W5Ir4Ni (P4/mmm), (110) surface, 7.7-Å-thick slab by DFT-r2SCAN => average nearest-neighbor distance 2.618 angstrom, film thickness t from the outermost nuclear positions 5.704 angstrom, shortest interatomic distance 2.461 angstrom
TaW5 (C2/m), (110) surface, 12.0-Å-thick slab by DFT-r2SCAN => average nearest-neighbor distance 2.661 angstrom, film thickness t from the outermost nuclear positions 10.68 angstrom, shortest interatomic distance 2.560 angstrom
In3GaPAs3 (Cm), (010) surface, 8.4-Å-thick slab by DFT-HSE06 => average nearest-neighbor distance 2.499 angstrom, film thickness t from the outermost nuclear positions 7.142 angstrom, shortest interatomic distance 2.340 angstrom
Ti6In2O (Fm-3m), (111) surface, 19.1-Å-thick slab by DFT-r2SCAN => average nearest-neighbor distance 2.314 angstrom, film thickness t from the outermost nuclear positions 17.47 angstrom, shortest interatomic distance 2.084 angstrom
YScO4 (Cm), (010) surface, 7.1-Å-thick slab by DFT-HSE06 => average nearest-neighbor distance 1.865 angstrom, film thickness t from the outermost nuclear positions 5.521 angstrom, shortest interatomic distance 1.431 angstrom
PdNiIn3 (P-3m1), (11-20) surface, 6.7-Å-thick slab by DFT-r2SCAN => average nearest-neighbor distance 2.640 angstrom, film thickness t from the outermost nuclear positions 4.865 angstrom, shortest interatomic distance 2.550 angstrom
HfCoPt2 (I4/mmm), (100) surface, 7.8-Å-thick slab by DFT-PBEsol => average nearest-neighbor distance 2.665 angstrom, film thickness t from the outermost nuclear positions 5.778 angstrom, shortest interatomic distance 2.580 angstrom
PdCuZnAl (F-43m), (110) surface, 6.3-Å-thick slab by DFT-r2SCAN => average nearest-neighbor distance 2.554 angstrom, film thickness t from the outermost nuclear positions 4.441 angstrom, shortest interatomic distance 2.516 angstrom
La3CoAl3Sn2 (P-62m), (10-10) surface, 6.4-Å-thick slab by DFT-r2SCAN => average nearest-neighbor distance 2.765 angstrom, film thickness t from the outermost nuclear positions 4.827 angstrom, shortest interatomic distance 2.560 angstrom
SrCuPtGe2 (I-4m2), (100) surface, 6.4-Å-thick slab by DFT-r2SCAN => average nearest-neighbor distance 2.586 angstrom, film thickness t from the outermost nuclear positions 4.736 angstrom, shortest interatomic distance 2.382 angstrom
TaMoS4 (Pc), sheet, 2 layers by r2SCAN+D3(BJ) => average nearest-neighbor distance 2.417 angstrom, height difference Δz between the highest and lowest atoms 9.157 angstrom, mean interlayer distance 6.065 angstrom
SrCaHgAs2 (Cmc21), (100) surface, 8.7-Å-thick slab by DFT-HSE06 => average nearest-neighbor distance 2.769 angstrom, film thickness t from the outermost nuclear positions 7.115 angstrom, shortest interatomic distance 2.601 angstrom
NiCu (C2/m), (001) surface, 12.7-Å-thick slab by DFT-PBEsol => average nearest-neighbor distance 2.430 angstrom, film thickness t from the outermost nuclear positions 11.55 angstrom, shortest interatomic distance 2.414 angstrom
Ti4NbN4 (I4/m), (100) surface, 10.0-Å-thick slab by DFT-r2SCAN => average nearest-neighbor distance 2.023 angstrom, film thickness t from the outermost nuclear positions 9.355 angstrom, shortest interatomic distance 1.918 angstrom
Na6CdGe2 (C2/m), (010) surface, 10.4 Å film by DFT-r2SCAN => average nearest-neighbor distance 2.866 angstrom, film thickness t from the outermost nuclear positions 8.185 angstrom, shortest interatomic distance 2.558 angstrom
LaRhAl2, thin (001)-oriented layer, ~11 Å thick, indexed on the ordered crystal's axes, outermost Al replaced by Ga by DFT-PBEsol => average nearest-neighbor distance 2.583 angstrom, height difference Δz between the highest and lowest atoms 9.663 angstrom, nearest-neighbor distance between a substituted site and the rest of the film 2.526 angstrom